Computed values

Ta2As2P [Cm] / DFT (r2SCAN) / average volume per atom 18 Å^3/atom
CdSbO2F [P21/m], +1% uniaxial strain along [010] / SevenNet-l3i5+D3(BJ) (machine-learned potential) / average volume per atom 16 Å^3/atom